A Ga substitutional on Al in TiAlN₂ (I4̄2d) (1 in every 8 substituted) was studied in r2SCAN meta-GGA, where its DOS within ~0.4 eV of E_F equals 0.521 states/eV per atom.
Within HSE06 hybrid DFT, Cl substituting for Se (site 2 of 10) in a sheet of Hf3ZrTiSe10 (1 in 20) (remark: doubtful: a missing or small moment may come from starting with too little spin, or none) is found to have a calculated maximum gap around the Fermi energy of 1.101 eV and a calculated E_gap (HOMO-LUMO) of 0.000 eV.
Within r2SCAN meta-GGA, a neutral vanadium-on-Mn antisite defect in a sheet of VMn₃Te₈ (36-site supercell, all Δμ = 0 relative to the elemental phases) is found to have a formation enthalpy of -0.30 eV.
Within HSE06 hybrid DFT, a S substitutional on Se (site 2 of 3) in HgZn₂Se₃ (Cc) (1 in every 18 substituted) (remark: doubtful: it includes the strain energy of another functional's geometry) is found to have a substitutional energy of -0.04 eV.
MgZn₅GeO₈ (Immm) was studied in SCAN+rVV10, where its mixing enthalpy with respect to Fm3̄m Mg₆GeO₈ and Fm3̄m Zn₆GeO₈ equals -0.335 meV/atom.
Within DD-RSH-CAM, a Ni substitutional on Cu in K₂CuP (Cmcm) (1 in every 8 substituted) is found to have a total spin magnetic moment of the cell of 1 μB and a maximum spin magnetic moment on a single atom of 1.028 μB.
Ti substituting for Ta (site 2 of 2) in ZrTa4C5 (I4/mmm) (1 in 20) was studied in MACE-MPA-0 (machine-learned potential), where its substitutional energy equals -0.78 eV.
An Y substitutional on Zr in a sheet of ZrPtSSe₃ (1 in every 6 substituted) was studied in MACE-MPA-0+D3(BJ) (machine-learned potential), where its substitutional energy equals -0.25 eV.
Au₃SnBiSb (Cmcm) was studied in GGA-PBEsol (remark: doubtful: the cell and its end members may not have kept one structure), where its mixing enthalpy with respect to I4/mmm Au₃SnSb₂ and I4/mmm Au₃SnBi₂ equals 5.548 meV/atom.
Within r2SCAN meta-GGA, Mg₃PdGa₂Al₃ (101̄0) (P6̄2m) (11.9-Å-thick slab) is found to have a DOS within ~0.2 eV of E_F of 0.320 states/eV per atom.
SrIn₂Ge₂O₈ (P3̄) was studied in HLE17, where its effective mass of electrons equals 0.49 m_0.
Within SevenNet-l3i5 (machine-learned potential), a Ta substitutional on Ti in HfTiMoSi₆ (P2) (1 in every 4 substituted) is found to have a substitutional energy of 0.33 eV.
A neutral At vacancy (7-fold site) in BaH2At (Cm) (32-atom cell) was studied in PBE0 (remark: doubtful: it relaxed to a cell whose proportions differ from the given one's by over 8%), where its calculated maximum gap around the Fermi energy equals 2.775 eV, its calculated E_gap (HOMO-LUMO) equals 1.702 eV, its total spin magnetic moment of the cell equals 1 μB and its maximum spin magnetic moment on a single atom equals 0.024 μB.
TiNiCu₂ (010) (P2₁/m) (3.8-Å-thick slab) was studied in r2SCAN meta-GGA, where its mean NN distance equals 2.294 Å, its distance between the top and bottom atomic planes of the slab equals 2.159 Å and its shortest interatomic distance d_min equals 2.186 Å.
Within HSEsol, ordered Cu₄Si₀.₅Ge₀.₅ (P4/m) is found to have an atomic volume of 11.8 Å³/atom.
Ni2PdSi4 (Cm) was studied in HSE06 hybrid DFT (remark: doubtful: it includes the strain energy of another functional's geometry), where its formation energy from the elements equals -0.36 eV/atom.
Within r2SCAN meta-GGA, elemental tin (0001) (P6₃/mmc) (H-passivated thin film, t = 7.6 Å) is found to have a distance between the slab's top and bottom atomic planes, not counting H of 4.614 Å and a closest contact distance among atoms other than hydrogen of 2.818 Å.
The (10-10) surface of GdPdAl (P-62m) (18.5 Å film) was studied in HSE06 hybrid DFT, where its DOS within ~0.2 eV of E_F equals 0.513 states/eV per atom, its spin polarization P close to the Fermi level equals 18.45 % and its maximum spin magnetic moment on a single atom equals 7.203 μB.
Within r2SCAN+rVV10, W₄Mn₃Cr₅Ge₂Si₂ (Fmm2) is found to have an atomic volume of 13.1 Å³/atom.
The neutral Ti vacancy (next to 3 C and 3 O) in Ti₄C₃O (R3̄m) (32-site supercell, all Δμ = 0 relative to the elemental phases) was studied in MACE-MPA-0 (machine-learned potential), where its formation enthalpy equals 4.26 eV.
Within r2SCAN meta-GGA, MgTaRh₂ (I4/mmm) is found to have a calculated energy band gap of 0.00 eV.
A Cd substitutional on In in Y₆RuIn₂ (P31m) (1 in every 6 substituted) was studied in MACE-MPA-0 (machine-learned potential), where its substitutional energy equals 0.54 eV.
Within r2SCAN+D3(BJ)-ATM, C substituting for N (next to 1 Al and 3 In) in InAlN2 (R3m) (1 in 16) is found to have a calculated maximum gap around the Fermi energy of 0.458 eV and a calculated E_gap (HOMO-LUMO) of 0.000 eV. When Al0.5In0.5N (alloy, wurtzite, P63mc) is measured, the optical gap is 2.56 eV (film, sputtered on sapphire, degenerate n-type 10^20-10^21 cm-3, Burstein-Moss shifted).
Within PBEsol+SOC, TiAgAl₂ (I4̄m2) (remark: without LO-TO splitting) is found to have a maximum zone-center phonon frequency (no LO-TO splitting) of 322 cm⁻¹.
Within GGA-PBEsol, the neutral Al vacancy (3-fold site) in GdAl₃C₃ (P6₃/mmc) (periodic cell with 42 atoms) is found to have a DOS within ~0.4 eV of E_F of 0.230 states/eV per atom, a spin polarization P close to the Fermi level of 26.22 %, a total spin magnetic moment of the cell of 39.08 μB and a maximum spin magnetic moment on a single atom of 6.869 μB.
Within r2SCAN+SOC, a Rh substitutional on Ti in C15 TiCo₂ (Fd3̄m) (1 in every 8 substituted) (remark: doubtful: the average over energy may be far from the value at the Fermi level itself, and can even change the other way) is found to have a DOS within ~0.4 eV of E_F of 1.328 states/eV per atom.
ordered Hf₀.₅Ti₀.₅S₂ (Imma) was studied in r2SCAN meta-GGA, where its bulk modulus K equals 52 GPa.
Within GGA-PBEsol, CsLiMgS₂ (I4̄m2) is found to have a θ_D from elastic constants of 272.6 K.
Within GGA-PBEsol, an In substitutional on Pd in TiPd (P4/mmm) (1 in every 16 substituted) is found to have a substitutional energy of 0.89 eV.
AgCu₃In (001) (P1̄) (12.1-Å-thick slab) was studied in PET-OMat-S (machine-learned potential), where its E_surf equals 0.85 J/m².
Mg₂Ni₃As (P6₃/mmc) was studied in HSE06 hybrid DFT, where its DOS within ~0.4 eV of E_F equals 0.363 states/eV per atom.
A slab cut parallel to the (0001) plane of CrPd₃Cu₃ (thickness: approx. 11 Å, indexing: ordered cell, substitution: V for outermost Cr) was studied in GGA-PBEsol, where its DOS within ~0.2 eV of E_F equals 0.929 states/eV per atom, its spin polarization P close to the Fermi level equals 48.72 % and its maximum spin magnetic moment on a single atom equals 2.957 μB.